DFT results

Formula & Case & Theory & Remark & K$_{VRH}$ [GPa] & Polycrystalline shear modulus in the Hill approximation [GPa] \\
\hline
polar orthorhombic (Pca21) HfO2 with W on 12.5% of the cation sites and compensating vacancies on 6.25% of the cation sites & stress-free, one quasi-random Hf26W4O64 cell & r2SCAN & not checked against measurements; uncertain, as one strain is very soft & 143 & 71 \\